crystal; case; theory; remark; ¹⁷O QCC (C_Q) [MHz]
InGaZnO4 in the amorphous phase; O atom (bonded to 1 In, 1 Ga and 1 Zn at 1.84 to 2.19 Å), defect-free, quenched sample 2; LAK on r²SCAN geometries; "such values missed their lab check; a learned potential made the glass"; 4.45